Computed values

## amorphous Sn0.37Al0.3Ga0.2Zn0.13O1.62
r2SCAN results
remark: a learned potential made the glass
low-frequency dielectric constant: 13.7

## amorphous AlHfSiOxNy (Al:Hf:Si = 83:10:7, O:N = 61:39)
r2SCAN results
remark: a learned potential made the glass
low-frequency dielectric constant: 10.8

## amorphous Al0.95Sr0.05O1.475
r2SCAN results
remark: a learned potential made the glass
low-frequency dielectric constant: 9.31

## amorphous SiBMgOxNy (Si:B:Mg = 90:5:5, O:N = 26:74)
r2SCAN results
remark: a learned potential made the glass
low-frequency dielectric constant: 7.92

## amorphous Sc36Al35Hf29 oxide
r2SCAN results
remark: a learned potential made the glass
low-frequency dielectric constant: 16.2

## amorphous Si0.36Al0.35Y0.29O1.68
r2SCAN results
remark: a learned potential made the glass
low-frequency dielectric constant: 9.30

## amorphous Zn0.56Ge0.24In0.2O1.34
r2SCAN results
remark: a learned potential made the glass
low-frequency dielectric constant: 12.3

## amorphous Ba0.4B0.34Si0.26O1.43
r2SCAN results
remark: a learned potential made the glass
low-frequency dielectric constant: 9.24

## amorphous Hf0.71Ti0.24Si0.05O2
r2SCAN results
remark: a learned potential made the glass
low-frequency dielectric constant: 19.4

## amorphous Hf0.45Ti0.3Al0.25O1.875
r2SCAN results
remark: a learned potential made the glass
low-frequency dielectric constant: 17.9

## amorphous Al76Si24 oxynitride with 48% N
r2SCAN results
remark: a learned potential made the glass
low-frequency dielectric constant: 9.26

## amorphous SiBOxNy (Si:B = 92:8, O:N = 41:59)
r2SCAN results
remark: a learned potential made the glass
low-frequency dielectric constant: 6.44

## amorphous Zr0.36Al0.26Nb0.23Y0.15O1.91
r2SCAN results
remark: a learned potential made the glass
low-frequency dielectric constant: 19.3

## amorphous SiMgOxNy (Si:Mg = 57:43, O:N = 61:39)
r2SCAN results
remark: a learned potential made the glass
low-frequency dielectric constant: 8.54

## amorphous Al37Si37Zr15B11 oxynitride with 33% N
r2SCAN results
remark: a learned potential made the glass
low-frequency dielectric constant: 8.94

## HfO2–GeO2 glass (95 mol% HfO2, 5 mol% GeO2)
r2SCAN results
remark: a learned potential made the glass
low-frequency dielectric constant: 18.2

## amorphous Ge0.79Zn0.11Ba0.1O1.79
r2SCAN results
remark: a learned potential made the glass
low-frequency dielectric constant: 7.68

## amorphous Hf0.71La0.17Al0.12O1.855
r2SCAN results
remark: a learned potential made the glass
low-frequency dielectric constant: 20.9

## amorphous Hf0.66Ta0.29Al0.05O2.12
r2SCAN results
remark: a learned potential made the glass
low-frequency dielectric constant: 18.2

## amorphous Si70P30 oxide
r2SCAN results
remark: a learned potential made the glass
low-frequency dielectric constant: 4.37

## amorphous Hf0.37Ta0.3Nb0.25Y0.08O2.235
r2SCAN results
remark: a learned potential made the glass
low-frequency dielectric constant: 19.4

## amorphous Si40Se52Te8
r2SCAN results
remark: a learned potential made the glass
low-frequency dielectric constant: 6.93

## amorphous SiMgOxNy (Si:Mg = 92:8, O:N = 80:20)
r2SCAN results
remark: a learned potential made the glass
low-frequency dielectric constant: 5.31

## amorphous Zn0.39Al0.23Sn0.21In0.17O1.41
r2SCAN results
remark: a learned potential made the glass
low-frequency dielectric constant: 13.7

## amorphous Hf74Sc18Si8 oxynitride with 17% N
r2SCAN results
remark: a learned potential made the glass
low-frequency dielectric constant: 18.6

## amorphous Si63La37 oxide
r2SCAN results
remark: a learned potential made the glass
low-frequency dielectric constant: 10.7

## amorphous Al0.7Ta0.3O1.8
r2SCAN results
remark: a learned potential made the glass
low-frequency dielectric constant: 11.2

## amorphous Ca0.36B0.35Al0.29O1.32
r2SCAN results
remark: a learned potential made the glass
low-frequency dielectric constant: 9.51

## amorphous Hf0.75Al0.25O1.875
r2SCAN results
remark: a learned potential made the glass
low-frequency dielectric constant: 15.5

## amorphous In13Se23Si22Te42
r2SCAN results
remark: a learned potential made the glass
low-frequency dielectric constant: 11.1

## amorphous Zr0.54Hf0.38Ba0.08O1.92
r2SCAN results
remark: a learned potential made the glass
low-frequency dielectric constant: 21.1

## amorphous Al56Zr39Ti5 oxide
r2SCAN results
remark: a learned potential made the glass
low-frequency dielectric constant: 14.7